Ca3MgNb2N6 (P1) was studied in SevenNet-0 (machine-learned potential), where its Hill-averaged shear modulus G$_{H}$ equals 39.41 GPa, its isotropic Young's modulus in the Voigt–Reuss–Hill (VRH) scheme equals 106.0 GPa, its frequency of the highest optical mode at Γ in the computed cell equals 737.1 cm⁻¹, its mixing energy relative to Ca$_{2}$NbN$_{3}$ and Mg$_{2}$NbN$_{3}$ in the C2/c structure equals 25.99 meV atom⁻¹, its polycrystalline Poisson's ratio ν (Hill average) equals 0.345 and its isotropic aggregate V$_{P}$ equals 6.602 km s⁻¹.